Formula; Space group; Functional; Heat of formation [eV atom⁻¹]
Li2TaNbO6; P4/m, no. 83; PBE; -2.57